First-principles data

O vacancy with added 2 H near the interface of SiO2 on the polar faces of 4H-SiC, depth 5.0 Å from interface 1 into amorphous SiO₂, 4H-SiC Si face (0001) by r²SCAN (remark: one site in one model; one charge is only metastable; the passivant doesn't stay bonded at the defect; the same calculation in HSE06 missed its lab check) -> Fermi level above the 4H-SiC VBM at which charge states +4 and +3 have equal formation energy -0.66 eV, Fermi level above the 4H-SiC VBM at which charge states +4 and +2 have equal formation energy -1.84 eV, Fermi level above the 4H-SiC VBM at which charge states +3 and +2 have equal formation energy -3.02 eV, Fermi level above the 4H-SiC VBM at which charge states +2 and 0 have equal formation energy -0.55 eV, Fermi level above the 4H-SiC VBM at which charge states +1 and 0 have equal formation energy -2.56 eV